Computed values

adsorbate-free Ru (0001) facet, surface Ru atom (bonded to 9 Ru, and to Ti of the adsorbate; level with the adsorbate-free surface's top heavy atom; one of 2 alike) beside the adsorbed product of the step TiCl2* → TiCl* + Cl* (earlier: TiCl4 dissociates at its bond to Cl, then the fragment gives Cl to the face), at a coverage of 0.99/nm²
functional: r2SCAN ΔSCF on r2SCAN+rVV10 geometries
remark: its lab check passed, but had no case like this; the product may have lower forms
Ru 3d5/2 core-level binding energy relative to E_F (calibrated against one experimental peak): 279.54 eV
ΔBE(Ru 3d5/2) vs. the substrate peak: -0.46 eV
initial-state contribution to the Ru 3d5/2 core-level shift relative to the substrate peak: -0.53 eV
final-state component of the Ru 3d5/2 CLS (referenced to the substrate line): 0.07 eV